Computed values

At the EAM (force field) level, Pt₃Au₂ in R3̄m (strained +4.5% in shear between [112̄0] and [0001]) (remark: without LO-TO splitting) shows a highest zone-center phonon frequency of 155 cm-1. At the AM05 level, MgNi2Al in P4/mmm (+1.5% uniaxial strain along [110]) shows a lowest optical phonon at the zone centre (negative if imaginary) of 170.1 cm⁻¹. According to PET-MAD-S 1.6 (machine-learned potential), Sc₂P in P4/nmm has a lowest optical phonon at the zone centre (negative if imaginary) of 170.3 cm⁻¹. At the HSE06 level, B8 barium oxide (+2.4% strain along the [11̄00] axis, no transverse cell relaxation) shows a lowest optical phonon at the zone centre (negative if imaginary) of 73.05 cm⁻¹.